At the optB88-vdW//rev-vdW-DF2 level, the reaction CHNC* → HCN* + C* on Mo(111) (remark: not checked against measurements) shows a ΔE_rxn (species adsorbed separately) of -0.55 eV. According to rev-vdW-DF2 on r²SCAN+rVV10 geometries, the reaction Si-O + H2 → Si-H + H-O of one molecule with one Si-O bond in a-Si2N2O (minimum encountered when sampling such bonds) (remark: the same calculation in r2SCAN+rVV10 missed its lab check on reaction energies; a learned potential made the glass) has an E(product) − E(empty glass) − E(free molecule) of 0.00 eV. At the optB88-vdW//r²SCAN+rVV10 level, the reaction [C6H5N]H* + WF6 → [C6H5N]WF5* + HF at a full inhibitor layer of aniline (bound by aniline → C6H6N* + ½ H2; 4.5 per nm²), less one molecule per cell, on clean TiN(100) (1.78 nm² supercell) (remark: not checked against measurements) shows a reaction energy with the products still adsorbed, referenced to the separated reactants of -1.53 eV and an energy of the separated products relative to the separated reactants of -0.97 eV. At the RPBE//rev-vdW-DF2 level, the reaction Ru(dmbd)(CO)3* + O* → Ru(CH3C(CH)C(CH2)CH3)(CO)3* + OH* on Ru(10-11) (dmbd: 2,3-dimethylbutadiene) (remark: this method puts whole depositions too far uphill) shows a ΔE_rxn (species adsorbed separately) of 0.07 eV.